Simulation summary

| Crystal | Symmetry | Case | Functional | Average B–C distance over 3 C neighbors of the defect B atom closest to C [Å] | Average B–Si distance over 3 Si neighbors of the defect B atom closest to Si [Å] |
|---|---|---|---|---|---|
| 3C-carborundum | #216 | B_Si–B_C pair, 3C, q = 0, C_3v | HSE06 at r²SCAN's lattice | 1.638 | 1.925 |